2×2 adatom structure of clean Si(111), reaction SiH2Cl2(g) → SiHCl2* + H* (dissociative adsorption; SiHCl2 goes to the Si adatom and H to the Si rest atom) at an adatom and the nearest rest atom (bare Si and bare Si), periodic surface cell, 1.54 nm² by transition-state theory on HSE06-D3(BJ)//r2SCAN+rVV10 (remark: r2SCAN+rVV10 missed its lab check on barriers) → common logarithm of the barrier-crossing frequency per free site, in s⁻¹, from the gas at 1 Torr and 400 °C 1.0, common logarithm of the barrier-crossing frequency per free site, in s⁻¹, from the gas at 1 Torr and 600 °C 1.3, common logarithm of the barrier-crossing frequency per free site, in s⁻¹, from the gas at 1 Torr and 800 °C 1.5, common logarithm of the barrier-crossing frequency per free site, in s⁻¹, from the gas at 1 Torr and 1000 °C 1.7, log k (base 10, s⁻¹) referenced to the adsorbed state, T = 400 °C 8.0, log k (base 10, s⁻¹) referenced to the adsorbed state, T = 600 °C 8.9